| Compound | System | Theory | Remark | Result |
|---|---|---|---|---|
| pristine CsCl-type NiAl crystal | uniaxial extension normal to (112), 0 K, transverse dimensions held constant, no shearing, minimal periodic cell forbids slip, + = tension | RPBE | - | tensile stress at 30% strain 23.3 GPa; tensile stress at 33% strain 23.0 GPa |
| Ni substituting for Cu at the Σ5 (210)[001] symmetric tilt grain boundary in fcc Cu | one Ni atom per 0.14 nm² of boundary, pulled along its normal at 0 K with the lateral lattice held, 30-site bicrystal 3.6 Å across at its narrowest with boundaries 12 Å apart, strain counted from the clean bicrystal's length, tension positive | RPBE | the boundary hardly binds this guest, so it's unlikely to reach this coverage | tensile stress at 16.5% strain 14.4 GPa |